First-principles data

According to r²SCAN, Y8CuSe4S3 (R-3m, No. 166) has a hyperbolic window width of 0.00 eV and an average interband contribution to Im(ε) in the 800–2500 nm range of 27.
According to r2SCAN+rVV10, La6AgSe5 (C2/m, No. 12) has a hyperbolic window width of 0.00 eV and an average interband contribution to Im(ε) in the 800–2500 nm range of 32.
At the r²SCAN level, LaZn11Ga (C2/m, No. 12) shows a hyperbolic window width of 0.00 eV and an average interband contribution to Im(ε) in the 800–2500 nm range of 47.
At the r²SCAN level, Sc5S2 (C2/c, No. 15) shows a hyperbolic window width of 0.00 eV and an average interband contribution to Im(ε) in the 800–2500 nm range of 31.
According to r²SCAN, Nb12InGa3 (Pmmm) has a hyperbolic window width of 0.00 eV and an average interband contribution to Im(ε) in the 800–2500 nm range of 48.
According to r²SCAN, V4Mo3Ru (Pmmm, No. 47) has a hyperbolic window width of 0.00 eV and an average interband contribution to Im(ε) in the 800–2500 nm range of 46.
According to r²SCAN, Ti2RhAu (P4/mmm, No. 123) has a hyperbolic window width of 0.00 eV and an average interband contribution to Im(ε) in the 800–2500 nm range of 40.
At the r²SCAN level, Mg3Ga11 (Immm, No. 71) shows a hyperbolic window width of 0.00 eV and an average interband contribution to Im(ε) in the 800–2500 nm range of 80.